DFT results

CaLiGa3 [I-4m2] was studied in DFT-r2SCAN, where its elastic tensor component C33 equals 102.4 GPa, its elastic tensor component C44 equals 36.62 GPa, its Poisson's ratio from the Hill-averaged bulk and shear moduli equals 0.213, its longitudinal sound velocity v_l (polycrystalline) equals 4.826 km s⁻¹, its isotropic aggregate V_S equals 2.916 km s⁻¹ and its θ_D from elastic constants equals 357.3 K.
Within BLYP, Pb5Sn2Se7 [Immm] (Immm ordering, 48% unlike pairs) (remark: doubtful: it includes the strain energy of another functional's geometry) is found to have a relative energy taking the Immm atomic ordering with 43% unlike-species pairs as zero of 0.027 meV per atom.
Within DFT-PBEsol, V3Mo5 [Im-3m] is found to have a V/N of 14 Å³ per atom.
CsRbBr2F4 [R-3m] was studied in DFT-r2SCAN, where its θ_D from elastic constants equals 167.9 K.
Within EV93, LiNbRhTl [F-43m] is found to have a CBM effective mass of 0.36 m_0.
In3AlSbP2As [Ima2] (biaxially strained by -2% in the (001) plane) was studied in PBE0, where its calculated band-gap energy equals 1.4 eV.
Within DFT-r2SCAN, Ag2CdGeTe3Se [Cm] is found to have a calculated direct gap E_g,dir of 0.177 eV.
Within MACE-MPA-0 (machine-learned potential), Hf2Ti2Mn3Ir [Pmmm] (biaxially strained by -0.8% in the (100) plane) is found to have a strain energy per atom of 1.749 meV per atom and an average in-plane stress (tensile positive) of -2.348 GPa.
In the lab, unstrained Nb3Ir (A15, Pm-3n) shows a = 5.131 Å (298 K). In the lab, unstrained Nb3Ir (Pm-3n) shows a density of 11.52 g/cm³. Nb3Ir [Pm-3n] (-1% uniaxial strain along [111]) was studied in DFT-r2SCAN, where its lattice parameter along the a axis equals 5.142 Å, its ρ equals 11.51 g/cm³, its avg. NN distance r_NN equals 2.644 Å, its minimum first-shell distance around Ir equals 2.863 Å, its maximum distance from Ir to its first-shell neighbors equals 2.886 Å and its strain averaged over the two transverse directions equals 0.339 %.
BaPtN [P42/mmc] (shear strain of +4.5% between the [100] and [001] directions) was studied in BEEF-vdW, where its density of electronic states g(E) within roughly 0.2 eV on either side of the Fermi level equals 0.329 states/eV per atom, its strain energy per atom equals 4.127 meV per atom and its shearing stress (τ) equals 1.358 GPa.
Within PET-OMat-S (machine-learned potential), Pb3Cd3SSe5 [P3m1] is found to have a formation energy per atom of -0.5 eV atom⁻¹.
Ga5Sb2AsTe3 [Pmm2] (in the Ga5Sb2AsSe3 lattice) was studied in HISS, where its calculated band-gap energy equals 0.8 eV.
Within AM05, Sc3Pd [Cmcm] (remark: doubtful: it includes the strain energy of another functional's geometry) is found to have a formation energy per atom of -0.4 eV atom⁻¹.
HfZrSi4C6 [Cm] (+1% biaxial strain in the (001) plane) was studied in DFT-PBEsol, where its V/N equals 12 Å³ per atom.
Mg2PbS3 [P-3m1] was studied in DFT-PBEsol, where its hole conductivity effective mass (directional harmonic mean) equals 0.396 m_0.
Within Hartree-Fock, CsY5S8 [C2/m] is found to have a calculated band-gap energy of 9.4 eV.